Calculated properties

amorphous InGaZnO4 with 6.9 OH per nm², band of the wag of SiH2 bonded to two O (mixed with the antisymmetric Si-O stretch of O bonded to Ga and Si; one mode per cell) at the reacting site after the step O-H* + O-SiH2(NEt2)* → (O)2SiH2* + HNEt2 (earlier: SiH2(NEt2)2 binds at O-H and loses NEt2 as HNEt2), 1.2 nm² cell by r2SCAN+rVV10 (remark: not checked against measurements; one small patch, and a learned potential made the glass; the product may have lower forms) → surface-normal component of the infrared intensity per cell 0.7 km/mol